According to WC, MgWRh2 intermetallic (P4/mmm, #123) has a density of states within about 0.2 eV of the Fermi energy of 0.608 states/eV per atom and an average vF of 5.577 10⁵ m/s.
According to DFT-PBEsol, substitutional phosphorus on the selenium site (3-fold site) in lanthanum copper selenide (LaCuSe2) (P21/c, #14) (1 in 16) (remark: doubtful) has a net spin magnetisation per cell of 0.248 Bohr magnetons and a maximum spin magnetic moment on a single atom of 0.036 Bohr magnetons.
At the PBEsol+DMFT level, substitutional manganese on the copper site (site 1 of 2) in ZrCu6Ga6 intermetallic (Immm, #71) (16.7% Mn) shows a largest screened d-shell local moment in the paramagnetic phase of 2.941 Bohr magnetons and a largest instantaneous d-shell magnetic moment of 3.225 Bohr magnetons.
According to vdW-DF, substitutional zinc on the indium site in platinum indium fluoride (PtInF6) (C2/m, #12) (1 in 4) (remark: doubtful: it includes the strain energy of another functional's geometry) has a substitution energy E_sub of 0.32 eV.
At the rMS-RPBEl level, the (100) surface of Mo2RuNi (I4/mmm) (5.7 Å film) shows a density of states within about 0.2 eV of the Fermi energy of 1.005 states/eV per atom.
According to HISS, a freestanding sheet of platinum tin niobium sulfide (PtSn2Nb2S10) (Cm, #8) (2 layers) has a computed direct gap Eg,dir of 0.506 eV.
According to DFT-PBEsol, Ir2Pt2Ni intermetallic (C2/m, #12) has a density of 20.04 g/cm^3, a mean NN distance of 2.610 angstrom, an a of 21.75 angstrom, a b lattice parameter of 2.711 angstrom, a unit cell dimension c of 4.698 angstrom and a β (conventional cell) of 94.31 deg.
At the DFT-r2SCAN level, the (100) surface plane of strontium cobalt tungstate (I4/m, #87) (11.0 Å film) (remark: not the ground state) shows an ionisation energy of 4.40 eV.
At the DFT-r2SCAN level, Ag2CuAl2 (Imm2) shows a V/N of 15.3 Å3/atom.
According to r2SCAN+rVV10, LaAuCuGa2 intermetallic (P4/nmm, #129) has a computed band gap of 0.00 eV.
According to DFT (LDA), the (101) surface plane of C2NTi6 (P42/mnm, #136) (8.7 Å film) has a density of states within about 0.2 eV of the Fermi energy of 0.805 states/eV per atom.
At the rVV10 level, a freestanding sheet of lead manganese bromide (PbMnBr4) (P2/m, #10) (3 layers) shows an electron affinity χ of 4.50 eV.
According to PET-OMat-S (machine-learned potential), FePt4Ni3 intermetallic (I4/mmm, #139) has a stiffness matrix element C44 of 113.0 GPa, a polycrystalline Poisson's ratio ν (Hill average) of 0.201, a longitudinal acoustic velocity (polycrystalline average) of 3.924 km s⁻¹, a transverse sound velocity vt of the polycrystalline aggregate of 2.400 km s⁻¹ and a Debye temperature ΘD from the average sound velocity of 332.1 K.
At the DFT-HSE06 level, tantalum molybdenum tungsten oxide (Ta4MoWO12) (C2/m, #12) shows a maximum spin magnetic moment on a single atom of 2.013 Bohr magnetons.
According to HSE03, Ti2Mo2S5Te3 (P3m1) has a density of states within about 0.4 eV of the Fermi energy of 0.258 states/eV per atom.
According to MS-B86bl, a neutral C vacancy (site 2 of 3) in Ta4V2C3 (P3m1) (36-atom cell) has a density of states within about 0.4 eV of the Fermi energy of 0.534 states/eV per atom.
At the PET-OMat-S (machine-learned potential) level, Cu substituting for Zn (next to 4 Ca and 4 Sr) in SrCa3Zn2 (P4mm) (1 in 8) shows a substitution energy E_sub of 0.46 eV.
At the v2-sregTM level, the (11-20) surface plane of AsBa2Pd6Si (R-3m, #166) (10.0 Å film) shows a density of states within about 0.2 eV of the Fermi energy of 0.303 states/eV per atom.
According to r2SCAN+rVV10, nickel tantalum oxide (NiTaO4) (I41md, #109) has an average electron effective mass of 3.19 m0.
At the r2SCAN+rVV10+SOC level, substitutional zinc on the copper site in stannite Cu2GeHgS4 (I-42m, #121) (1 in 8) (remark: doubtful: it includes the strain energy of another functional's geometry) shows a substitution energy E_sub of 0.12 eV.
According to PET-OMat-S (machine-learned potential), Nb2Fe intermetallic (I4/mmm, #139) (remark: without LO-TO splitting) has a highest phonon wavenumber at q = 0 (without LO–TO splitting) of 235 1/cm.
At the DFT-HSE06 level, strontium calcium nickel sulfide (Sr7CaNi2S12) (R32, #155) shows a V/N of 23.3 Å3/atom.
According to DFT-r2SCAN, a neutral zinc vacancy defect in La2ScZn intermetallic (P4mm, #99) (32-atom cell) has a density of states within about 0.4 eV of the Fermi energy of 1.248 states/eV per atom.
At the PET-OMat-S (machine-learned potential) level, HfPd5In4 intermetallic (P4/mmm, #123) shows a G_VRH of 30.16 GPa, an E_VRH of 82.57 GPa, a stiffness matrix element C11 of 128.2 GPa, a stiffness matrix element C12 of 97.99 GPa, a stiffness matrix element C13 of 90.22 GPa and a stiffness matrix element C33 of 130.5 GPa.